{"compound": "Cd1 Cl4 S2 Sn2 Zn1", "space_group": "No. 12", "method": "rev-vdW-DF2", "electron effective mass [m0]": 0.98}
{"compound": "Ag1 Au1 Cl6 Fr2", "space_group": "No. 139", "method": "r²SCAN", "electron effective mass [m0]": 0.50}
{"compound": "Cs3 H6 Ir1", "space_group": "No. 225", "method": "HSE", "electron effective mass [m0]": 0.49}
{"compound": "As1 Cd2 P3 Si2", "space_group": "No. 5", "method": "r²SCAN", "electron effective mass [m0]": 0.34}
{"compound": "NaLa2TlSeS3", "space_group": "Pm", "method": "r²SCAN", "electron effective mass [m0]": 0.96}
{"compound": "As1 Bi3 Ca8 O2", "space_group": "No. 38", "method": "GGA-PBEsol", "electron effective mass [m0]": 0.22}
{"compound": "Li2HgSnS3Te", "space_group": "Cm", "method": "HSE", "electron effective mass [m0]": 0.20}
{"compound": "Na2 O4 P1 Tl1", "space_group": "No. 121", "method": "MS0", "electron effective mass [m0]": 0.67}
{"compound": "Ba3 Bi2 Li1 Na2 Sb1", "space_group": "No. 38", "method": "BEEF-vdW", "electron effective mass [m0]": 0.12}
{"compound": "Ag3 B1 Ga2 O12 Zn6", "space_group": "No. 23", "method": "r²SCAN", "electron effective mass [m0]": 0.22}
{"compound": "Ga5 In1 Rb4", "space_group": "No. 44", "method": "r²SCAN", "remark": "doubtful", "electron effective mass [m0]": 0.20}
{"compound": "Al3 Ga1 Hg2 Se4 Te4", "space_group": "No. 5", "method": "r²SCAN", "electron effective mass [m0]": 0.17}